r2SCAN predicts that hcp elemental lithium (P63/mmc) has a density of states within about 0.2 eV of the Fermi level of 0.456 states/eV per atom and a mean Fermi velocity of 8.251 10⁵ m/s.
PBEsol predicts that AgMn2TlTe4 (I-42m) has a longitudinal speed of sound in a polycrystal of 3.005 km/s, a transverse speed of sound in a polycrystal of 1.342 km/s and an elastic Debye temperature of 143.2 K.
PBEsol predicts that rhombohedral europium oxide fluoride has a net magnetic moment of 2.00 μB/atom.
LDA gives Ca3Zn2Ga (P4/mmm) (+0.5% biaxial strain in the (100) plane) a calculated band gap of 0.00 eV.
r2SCAN predicts that CdBe2S2Se (Imm2) (ε_[100] = -0.8%, uniaxial) has a volume of 18.2 Å³/atom.
optB88-vdW gives NbPd2 (Immm) ((100)-plane biaxial strain: -3%, cell clamped out of plane) a density of states within about 0.2 eV of the Fermi level of 0.576 states/eV per atom and a mean Fermi velocity of 5.581 10⁵ m/s.
PBEsol predicts that YTlSTe (R3m) has a volume of 29.2 Å³/atom.
PBEsol gives Sr2Al4Te5Se3 (P1) a mean distance from Se to its 2 nearest neighbours of 2.423 Å.
PBEsol gives BaAsSi (P-6m2) a formation energy of -0.56 eV/atom.
PBEsol+DMFT predicts that ErFe2Si2 (I4/mmm) (+2% biaxial strain in the (001) plane, other dimensions held) has a largest lasting moment of a d shell in the paramagnet of 0.382 μB, a largest instantaneous moment of a d shell of 1.724 μB and a mass enhancement of the quasiparticles of 1.436.
r2SCAN gives Be2SSe (P-4m2) (remark: without LO-TO splitting) a highest zone-center phonon frequency of 632 cm-1.
r2SCAN predicts that MgHfIrAl (F-43m) has a hole mass (harmonic mean over directions) of 0.613 m_e and a median energy of the optical transitions of 3.705 eV.
HSE06 gives Al2PSb (P3m1) (-3% uniaxial strain along [11-20]) a calculated band gap of 0.78 eV.
PET-OMat-S+D3(BJ) (machine-learned potential) predicts that WSe2 (P63mc) has a formation energy of -0.55 eV/atom. In the lab, WSe2 (P63/mmc) shows a formation enthalpy of -185.5 kJ/mol (powder, 298.15 K, fluorine combustion calorimetry).
r2SCAN gives Nb2Cr3Mo (R-3m) (biaxial ε_∥ = -0.5%, (0001) plane) a lowest optical phonon at the zone centre (negative if imaginary) of 159.3 cm⁻¹.
r2SCAN+rVV10 predicts that HfSSe (P21/m) has a mean distance from the Hf site to its 6 nearest neighbours of 2.605 Å.
PET-OMat-S (machine-learned potential) gives Cu2PbTe3 (Imm2) (remark: without LO-TO splitting) a highest zone-center phonon frequency of 174 cm-1.
PET-OMAD-S (machine-learned potential) predicts that Al2NP (Pmn21) has an elastic Debye temperature of 597.2 K.
SevenNet-l3i5 (machine-learned potential) predicts that Ba2TiMnSe6 (P-3m1) (biaxial ε_∥ = +2.25%, (0001) plane) (remark: not the ground state) has a volume of 26.7 Å³/atom.
PET-OMat-S (machine-learned potential) predicts that Ga5AlPN5 (P3m1) has a formation energy of -0.52 eV/atom.
MACE-MPA-0 (machine-learned potential) gives MgBeZn2Te4 (R3m) ((10-10)-plane biaxial strain: -2.4%, cell clamped out of plane) a lowest optical phonon at the zone centre (negative if imaginary) of 28.07 cm⁻¹.
PBEsol predicts that Ca3CdO4 (Pmmm) (biaxial ε_∥ = -0.5%, (001) plane) has a static dielectric constant of 16.1.
HSE06 gives Pd2PtAl3 (P4/mmm) a formation energy of -1.07 eV/atom.
PBEsol gives YGaAl3N5 (Imm2) a volume of 11.9 Å³/atom.